First-principles data

When Hf₃In₂Ga [Pbcm, no. 57] is calculated with r2SCAN, the formation energy is -0.30 eV/atom.
We ran HSE06 on RbKAgO(NO3) [P4] and found that its calculated band gap is 2.23 eV.
We ran r2SCAN on MoNiIrSi2 [Pbcm] and found that its density is 10.18 g/cm³, its energy above competing phases is 146 meV/atom, its cohesive energy is 5.80 eV/atom and its states at Fermi level is 0.50 per eV per atom.
When Ba₃Mn₂IrO₉ [R3̄m, no. 166] is calculated with r²SCAN+U, the density is 7.07 g/cm³ and the energy above competing phases is 25 meV/atom.
We ran r2SCAN on Mg₆SiO₈ [Fm3̄m, no. 225] and found that its formation energy is -2.98 eV/atom.
We ran r²SCAN+U on CaCuMn₂Tc₄O₁₂ [Immm, no. 71] and found that its shear modulus is 90 GPa and its Young's modulus is 237 GPa.
When Y₃WN₅ [P4̄3m, no. 215] is calculated with r2SCAN, the density is 6.32 g/cm³, the energy above competing phases is 179 meV/atom and the cohesive energy is 6.29 eV/atom.
When HfMnNiZn2Ge4 [P3m1] is calculated with r2SCAN, the largest atomic moment is 4.06 μB, the magnetisation is 0.01 T, the size of the spin polarisation at Fermi level is 15 % and the lead of parallel spins over the best other order is -33 meV per magnetic atom.